compound, theory, remark, dissociation energy at 0 K [eV]
dissociation of gaseous SbOF2⁺ into SbOF and F⁺, ωB97M-V//ωB97X-D3(BJ), not checked against measurements; a ground state's spin is unsure, 9.38